[DFT-r2SCAN] Zn2Ti5N3 in R-3m, (01-12) surface: surface formation energy = 1.72 J m-2
[DFT-r2SCAN] Nd2Co3Al9 in Cmcm, (100) surface, no spin: surface formation energy = 1.58 J m-2
[r²SCAN+U+rVV10] Rb3Mn2Cl7 in I4/mmm, (101) surface: surface formation energy = 0.33 J m-2
[DFT-r2SCAN] Sr3CaIr2O9 in P-3m1, (11-21) surface (remark: perhaps lowered by a distortion): surface formation energy = 1.09 J m-2
[DFT-r2SCAN] GdPd5Al2 in I4/mmm, (001) surface: surface formation energy = 1.56 J m-2
[DFT-r2SCAN] HfCu4Cd in F-43m, (110) surface: surface formation energy = 1.85 J m-2
[r²SCAN+rVV10] Sb3Te2 in R-3m, (0001) surface: surface formation energy = 0.27 J m-2
[DFT-r2SCAN] Sr2CuGa7 in P4mm, (112) surface: surface formation energy = 0.82 J m-2